DFT results

Formula	Space group	Functional	Result	expt.
rhombohedral copper germanide (Cu5Ge)	R32	HSEsol	volume 12 Å³/atom	-
orthorhombic NaNO2 (sodium nitrite)	Imm2	MS-B86bl	energy of formation -0.8 eV/atom	formation enthalpy -359 kJ/mol (rhombic, 298 K)